Calculated properties

compound, space group, system, functional, remark, result
4H-silicon carbide, -, "O_i defect, 4H polytype, charge -2, no free-carrier scattering, averaged over directions", HSE06 (partly with r²SCAN force constants) + T-matrix and Boltzmann transport, the same calculation in r2SCAN missed its lab check on dopants that give free carriers; the defect's scattering is probably a little low, threshold defect concentration (lowering the lattice thermal conductivity at 300 K by 10%) 1.2e+19 cm⁻³; threshold defect concentration (lowering the lattice thermal conductivity at 300 K by 50%) 1.9e+20 cm⁻³
gas-phase formation of Nb(SiCl3)F4 and HF from NbF5 and SiHCl3 by silylation, -, -, transition-state theory with Eckart tunneling on ωB97M-V//ωB97X-D3(BJ), not checked against measurements, "log10 of the rate constant in cm³ molecule⁻¹ s⁻¹ (100 °C, high-pressure limit) -39.3; log10 of the rate constant in cm³ molecule⁻¹ s⁻¹ (200 °C, high-pressure limit) -34.2; log10 of the rate constant in cm³ molecule⁻¹ s⁻¹ (300 °C, high-pressure limit) -30.7; log10 of the rate constant in cm³ molecule⁻¹ s⁻¹ (400 °C, high-pressure limit) -28.3"
H2(ads) + F(ads) → HF(ads) + H(ads) on Si/Ti-terminated Ti5Si3(0001), -, -, rev-vdW-DF2, the program warned about an electronic state; a much lower path may exist, H-H distance in the transition state (breaking bond) 1.28 Å; H-F distance in the transition state (forming bond) 1.03 Å; magnitude of the transition state's imaginary frequency (rigid slab) 132 cm-1; net Bader charge on the adsorbate in the transition state -0.71 e; zero-point correction to the forward barrier -0.03 eV
"hydroxylated monoclinic-phase HfO2 (-111), OH site density 2.3 per nm² terminal plus 2.3 per nm² bridging", -, "reaction O-H* + (O)2Hf(NEtMe)2* → (O)3Hf(NEtMe)* + HNEtMe (later ligand exchange; following O-H* + Hf(NEtMe)4 → O-Hf(NEtMe)3* + HNEtMe and then O-H* + O-Hf(NEtMe)3* → (O)2Hf(NEtMe)2* + HNEtMe; the grafted Hf is bonded to three O of the surface), 1.31 nm² cell", r²SCAN+rVV10, -, H-N distance at the transition state (a bond that the reaction forms) 1.31 Å; O-H distance at the transition state (a bond that the reaction breaks) 1.23 Å; Hf-N distance at the transition state (a bond that the reaction breaks) 2.20 Å; lower bound on the transition state's imaginary frequency 1202 cm-1
*CH2CHCHCH2O + *O → *CH2CHCHCHO + *OH on Rh(211), -, -, non-spin-polarized r²SCAN+rVV10//rev-vdW-DF2 in VASP, the same calculation in rev-vdW-DF2 missed its lab check; these minima needn't be the lowest, forward barrier from the local minimum just before the transition state 0.813 eV; reverse barrier from the local minimum just after the transition state 1.118 eV
TaBr4···CH3Br product complex formed by gas-phase abstraction from TaBr5 by CH3, -, doublet, ωB97M-V//ωB97X-D3(BJ), not checked against measurements; strong spin-orbit coupling is left out, enthalpy at 298 K relative to the separated reactants -74.5 kJ/mol
Pca2₁ ZrO2 with 9.38% Ge on the cation sites, -, "stress-free, one quasi-random Zr29Ge3O64 cell", r2SCAN, not checked against measurements; the polar phase is strongly distorted, mean optical permittivity 4.93
krypton–technetium neutral-atom pair in isolation, -, "lowest electronic state found, head-on collision, by centre-of-mass energy", scalar-relativistic MP2, "not checked against measurements; less sure, as one determinant describes the pair poorly", distance of closest approach (at 3 eV) 2.065 Å
"OH/H-terminated Ge(100)-(2×1) (one of each per dimer, all OH on the same side of the dimer row)", -, "band of the torsion of OH bonded to Ge (the lower in wavenumber of 2 such; one mode per cell) at the reacting site after the step O-H* + SiMe3(NMe2) → O-SiMe3* + HNMe2, 1.3 nm² cell", rev-vdW-DF2, not checked against measurements; the product may have lower forms, "infrared intensity (per cell, field normal to the surface) 2.8 km/mol"
"thermal ALD of Ru on Ru(10-15) from Ru(PhEt)(chd), then H2", -, "doses: 10 Pa for 2 s then 100 Pa for 10 s, with 5 s purges, PhEt: ethylbenzene, chd: 1,3-cyclohexadiene", a mean-field microkinetic model on RPBE//rev-vdW-DF2 (worse than guessing on published processes), "this model missed its lab check; every site acts as a step edge in the model; the precursor already loosens a ligand as it lands; the model has no sink for the precursor's carbon, so any that stays limits growth; self-limited growth", net Ru growth per cycle (100 °C) 2.4 atoms/nm²; net Ru growth per cycle (200 °C) 2.1 atoms/nm²
β-gallium oxide, No. 12, "(V_Ga + N_O) complex, in its lowest form at each charge", HSE06, the supercell may bias an open shell's anisotropy; not checked against measurements, "change in formation energy at a hydrostatic volume change of -1.5% (charge +3, Fermi level at the valence band top) -3 meV; change in formation energy at a hydrostatic volume change of +1.5% (charge +3, Fermi level at the valence band top) -19 meV; change in formation energy at -2% biaxial strain in the (001) plane (charge +3, Fermi level at the valence band top) -220 meV; change in formation energy at +2% biaxial strain in the (001) plane (charge +3, Fermi level at the valence band top) 315 meV; change in formation energy at -1% strain under uniaxial stress along [100] (charge +3, Fermi level at the valence band top) 13 meV; change in formation energy at +1% strain under uniaxial stress along [100] (charge +3, Fermi level at the valence band top) -26 meV"
an isolated pair of neutral Hf and Ir atoms, -, "lowest electronic state found, positive if the Ir end is positive", scalar-relativistic r²SCAN, -, dipole moment (1.6 Å apart) -1.45 D; dipole moment (1.8 Å apart) -1.91 D; dipole moment (2 Å apart) -2.50 D